First-principles data

CoFe5Ni (#160), +4.5% biaxial strain parallel to (10-10) by r2SCAN -> D(E) averaged from about 0.2 eV below to about 0.2 eV above E_F 0.666 states/eV per atom, spin polarisation near the Fermi level -61.54 %, largest atomic spin magnetic moment 2.780 μB